DFT results

At the PBE level, CoTi (space group Pm-3m) (on the lattice of CoAl) (remark: doubtful) shows a largest spin moment on one atom of 0.488 μB. At the TPSS level, GeGaSb3Te7 (space group P3m1) (remark: doubtful: it includes the strain energy of another functional's geometry) shows an energy of formation of -0.1 eV/atom. According to PET-OMat-S (machine-learned potential), La2TlAlO6 (space group P4/mmm) has a lowest optical phonon at the zone centre (negative if imaginary) of -233.5 cm⁻¹. According to PET-OMAD-S (machine-learned potential), TlAg3Se2 (space group C2/m) ((001)-plane biaxial strain: -1.6%) has a volume of 22 Å³/atom.